compound & symmetry & system & functional & result \\
\hline
Ba$_2$CoLiN & P4/mmm & - & DFT-r2SCAN & density of states within about 0.2 eV of the Fermi level 0.524 states/eV per atom; shear modulus (Hill average) 26.15 GPa; Young's modulus (Hill average) 66.32 GPa; elastic constant C11 84.65 GPa; elastic constant C12 12.53 GPa; elastic constant C13 14.51 GPa \\
CaWF6 & Fm-3m & - & PBEsol+SOC & density of states within about 0.2 eV of the Fermi level 1.294 states/eV per atom \\
TiZr2Se3Te3 & P3m1 & on the lattice of HfZr2Se3Te3 & DFT (LDA) & density of states within about 0.2 eV of the Fermi level 0.366 states/eV per atom \\
PdCu$_4$Ag & F$\bar{4}$3m & - & DFT (LDA) & density of states within about 0.2 eV of the Fermi level 0.390 states/eV per atom \\
HfPt$_2$Se$_5$Te & P3m1 & biaxial ε$_∥$ = +0.75%, (0001) plane & HSE12s+SOC & density of states within about 0.2 eV of the Fermi level 0.069 states/eV per atom \\
Hf3CdC & Cmcm & - & DFT-PBEsol & density of states within about 0.2 eV of the Fermi level 0.594 states/eV per atom \\
In$_4$BiSe$_3$ & I4/mmm & - & DFT-HSE06 & density of states within about 0.2 eV of the Fermi level 0.318 states/eV per atom \\
YCrNi$_4$ & F$\bar{4}$3m & - & rMS-RPBEl & density of states within about 0.2 eV of the Fermi level 0.913 states/eV per atom; spin polarisation near the Fermi level -21.46 %; largest spin moment on one atom 3.705 μB \\